Q: What does DFT (PBEsol) give for a (1 0 0)-oriented surface of tetragonal K3NiO2 [P42/mnm] (6.0 Å thick film)?
A: The near-Fermi-level density of states (DOS, window half-width ≈ 0.2 eV) is 1.026 states/eV per atom, the spin polarization near the Fermi level is -88.10 % and the highest spin moment of any atom is 0.770 Bohr magnetons.

Task: estimate the HSE06 hybrid DFT result for Hf_Zr (11-fold site) in hexagonal Zr2Sn [P63/mmc] (1/24 substitution).
Answer: near-Fermi-level density of states (DOS, window half-width ≈ 0.4 eV) 0.387 states/eV per atom